Calculated properties

[Cu(C$_3$H$_5$NO$_2$S)(H$_2$O)]⁻ anion in water, distorted T-shaped, singlet, ligand bound by 1 amine N and 1 thiol S; ligand, in any protonation state: L-cysteinate / ωB97M-V/SMD//B3LYP-D4 with no outer waters / Wiberg bond index (WBI) for Cu–N(amine): 0.09 / Wiberg bond order from Cu to the ligand's thiol S: 0.39 / Cu–O(H2O) WBI: 0.14
bare Ag(111), ordered monolayer of the thiol C8H18S (R-SH → RS* + ½ H2, R = octyl), 3.97 molecules per nm², 2 per cell / rev-vdW-DF2 (remark: this kind of calculation missed its lab check; without the metal adatoms that real thiolates bind) / film thickness from the topmost atom of the uncoated substrate to the topmost atom of the monolayer, ignoring hydrogen: 8.9 angstrom